DFT results

r2SCAN with semicore states gives an O atom (bonded to 1 In and 2 Ga at 1.83 to 2.31 Å) in amorphous InGaZnO4 (cooled at 3 K/ps) (defect-free, quenched sample 6) (remark: such values missed their lab check; a learned potential made the glass; the sign means little, as η is near 1) an oxygen-17 quadrupolar coupling C_Q of -4.17 MHz.

HSE06 on r2SCAN geometries predicts that an O atom (bonded to 4 Zn; 2.65 Å from the defect) at interstitial H (charge -1; as H on metal; nearest metals Zn at 1.7 Å, Zn at 1.7 Å, Zn at 2.2 Å, Zn at 2.8 Å and Zn at 3.4 Å) in amorphous Ga-Zn-O with Ga:Zn = 1:5 (remark: such values missed their lab check; a learned potential made the glass; usually not the lowest form at this charge) has an oxygen-17 quadrupolar coupling C_Q of -2.09 MHz.

r2SCAN meta-GGA gives an O atom (bonded to 2 Ga and 1 Zn; 2.69 Å from the defect) at an O vacancy (charge +2; the missing O was bonded to 1 In, 1 Ga and 1 Zn; nearest metals Ga at 2.4 Å, Zn at 2.6 Å, In at 2.6 Å, Ga at 2.8 Å and Ga at 2.9 Å) in amorphous oxide with a metal composition of In:Ga:Zn = 1:4:1 (remark: such values missed their lab check; a learned potential made the glass) an oxygen-17 quadrupolar coupling C_Q of 5.32 MHz and a η (EFG) of 0.24.

HSE06 on r2SCAN geometries gives an O atom (bonded to 3 In and 1 Ga; 3.17 Å from the defect) at an O vacancy with one H 2.3 Å away (charge -1; as H on metal; the missing O was bonded to 4 In; the metals nearest to the vacant site are Ga at 1.6 Å, In at 2.2 Å, In at 2.3 Å, In at 2.6 Å and In at 3.7 Å) in amorphous In-Ga-O with In:Ga = 3:1 (remark: such values missed their lab check; a learned potential made the glass; it may ionize in a larger cell; metals trap two of the electrons, and in HSE06 such forms are almost never as stable as charge +1) an oxygen-17 quadrupolar coupling C_Q of -2.03 MHz.